Computed values

## iridium(110)/1L molybdenum ditelluride
r²SCAN+rVV10 with HSE06 band edges results
remark: this method failed a lab check: a barrier's change between two contacts, against spectra
ΦBn: 0.752 eV
ΦBp: 0.624 eV

## P21/c Ba3P14(011) on I-42m Ag2BaGeS4(100)
r²SCAN+rVV10 with HSE06 band edges results
band offset VBM(Ba₃P₁₄) − VBM(Ag₂BaGeS₄): -0.05 eV
band offset CBM(Ba₃P₁₄) − CBM(Ag₂BaGeS₄): 0.75 eV

## nickel(111) on top of lanthanum aluminate (101̄0)
r²SCAN+rVV10 with HSE06 band edges results
ΦBn: 2.05 eV

## a-BTmO₃/gallium nitride insulator-semiconductor interface
r²SCAN with hybrid band edges results
remark: a learned potential made the glass; this method failed a lab check: barrier for electrons; 4f levels left out
electron barrier height: 3.102 eV

## CsCl-type NdCd(110) on α-SrTa₂O₆(001)
r²SCAN+rVV10 with HSE06 band edges results
remark: this method failed a lab check: a barrier's change between two metals on one substrate; 4f levels left out
ΦBn: 0.28 eV
ΦBp: 4.53 eV

## Er5Si3 on Ge(001)
r2SCAN results
interfacial energy per unit area (γ_int): -0.60 J m-2

## β-Ga₂O₃(001) covered by HfZn₂
r²SCAN with HSE06 band edges results
remark: this method failed its lab check
ΦBn: 0.01 eV
ΦBp: 4.18 eV

## cubic beryllium sulfide (110)/ferroelectric orthorhombic zirconia(100)
r²SCAN+rVV10 results
work of separation per unit area: 0.76 J m-2
shortest distance across the interface: 1.60 angstrom
interface dipole: 0.56 eV

## In2Se3-oct on Cu2WS4
r²SCAN+rVV10 with HSE06 band edges results
band offset CBM(In₂Se₃-oct) − CBM(Cu₂WS₄): -1.483 eV

## rhenium/a-HfSiO₄ stack
r2SCAN results
remark: a learned potential made the glass; this method failed a lab check: effective work function on HfO₂
effective workfunction Φ_eff: 4.442 eV

## fluorite-type praseodymium dihydride (110)/2H-AgAlO₂(101̄0)
r²SCAN+rVV10 results
shortest distance across the interface: 1.94 angstrom
interface dipole: -2.23 eV

## Sc5Sn3 on AlN(000-1)
r²SCAN with HSE06 band edges results
remark: this method failed its lab check
ΦBn: 2.03 eV
ΦBp: 3.58 eV

## platinum(111) on top of scandium nitride (001)
r²SCAN+rVV10 with HSE06 band edges results
ΦBn: 0.17 eV

## largely disordered Hf₃Ba/a-ZrO₂ stack, with 7 interfacial O atoms per nm²
r2SCAN results
remark: a learned potential made the glass; this method failed its lab check
effective workfunction Φ_eff: 3.676 eV

## hexagonal ZrNi₃(101̄1)/rhombohedral thorium(IV) nitride (0001)
r²SCAN+rVV10 results
remark: this method failed a lab check: work of separation
work of separation per unit area: 2.48 J m-2

## delafossite PtCoO₂(0001)/monoclinic bismuth vanadate (110)
r²SCAN+rVV10 results
shortest distance across the interface: 1.98 angstrom
interface dipole: 0.87 eV

## rhombohedral B₁₃C₂(011̄2) on hexagonal gallium nitride (112̄0)
r²SCAN+rVV10 with HSE06 band edges results
remark: this method failed a lab check: a barrier's change between two metals on one substrate
ΦBn: 1.16 eV
ΦBp: 2.04 eV

## InGaP₂(110) covered by Nb₃Ir
r2SCAN results
interfacial energy per unit area (γ_int): 0.66 J m-2

## monoclinic molybdenum dioxide (101̄)/rhombohedral antimony telluride (0001)
r²SCAN+rVV10 results
remark: this method failed a lab check: work of separation
work of separation per unit area: 0.24 J m-2

## monolayer α-In2Se3 (octahedral In down) on Sb(0001)
r²SCAN+rVV10 with HSE06 band edges results
remark: this method failed a lab check: a barrier's change between two contacts, against spectra
ΦBn: -0.432 eV
ΦBp: 1.969 eV

## boron arsenide (110) covered by titanium digermanide
r2SCAN results
interfacial energy per unit area (γ_int): 0.94 J m-2

## Zr3W on amorphous Al2O3
r²SCAN with HSE06 band edges results
remark: a learned potential made the glass; doubtful
ΦBp: 4.842 eV

## monoclinic scandium tantalate (010)/scheelite-type zirconium germanate (001)
r²SCAN+rVV10 results
work of separation per unit area: 2.50 J m-2
shortest distance across the interface: 2.14 angstrom
interface dipole: -0.56 eV

## a-Al₂Sr₂O₅/gallium nitride insulator-semiconductor interface
r²SCAN with hybrid band edges results
remark: a learned potential made the glass
hole barrier height: 0.981 eV

## trigonal Ni₂In₃(0001)/hexagonal tungsten disulfide (0001)
r²SCAN+rVV10 results
remark: this method failed a lab check: work of separation
work of separation per unit area: 0.43 J m-2

## Nb on InAlP2(110)
r²SCAN with HSE06 band edges results
remark: this method failed a lab check: a barrier's change between two contacts on one III–V crystal; this method failed a lab check: a barrier's change between two nitrides or other such compounds on Si or Ge
ΦBn: 1.15 eV
ΦBp: 1.09 eV

## silica(100) [P4₁2₁2]/cubic nickel monoaluminide (110)
r²SCAN+rVV10 results
remark: this method missed its lab check
film-normal component of the film material's bulk static dielectric tensor: 4.10
bulk ε∞ of the film material along the surface normal: 2.25

## potassium niobate/Ca₀.₅Pb₀.₅SnO₃ heterojunction, (001) orientation, at the in-plane lattice constant of SrTiO₃
a dielectric-dependent hybrid+SOC results
band offset VBM(KNbO₃) − VBM(Ca₀.₅Pb₀.₅SnO₃): -0.936 eV
theoretical Eg(KNbO₃): 2.983 eV
theoretical Eg(Ca₀.₅Pb₀.₅SnO₃): 3.514 eV

## gallium nitride (0001) covered by diyttrium carbide
r²SCAN with HSE06 band edges results
remark: this method failed its lab check
ΦBn: 1.62 eV
ΦBp: 1.54 eV

## Pd in place of Ti at the interface of C49-TiSi2(131) on Si(111), 0.65×10¹⁴ per cm²
r2SCAN results
remark: another sort of site lies lower; a nearly equal site gives another shift; an idealized interface; this method failed its lab check
segregation energy from bulk C49-TiSi₂: -2.03 eV
electron barrier change due to interface doping, ΦBn(doped) − ΦBn(clean): -0.05 eV

## δ-NbN(100) on trigonal GST(0001)
r²SCAN+rVV10 with HSE06 band edges results
remark: this method failed a lab check: a barrier's change between two metals on one substrate
ΦBn: -0.23 eV
ΦBp: 0.57 eV

## stannite Cu₂CdSnTe₄(001) with an orthorhombic OsAs₂(101) overlayer
r²SCAN+rVV10 with HSE06 band edges results
band offset VBM(OsAs₂) − VBM(Cu₂CdSnTe₄): -0.35 eV
band offset CBM(OsAs₂) − CBM(Cu₂CdSnTe₄): 0.39 eV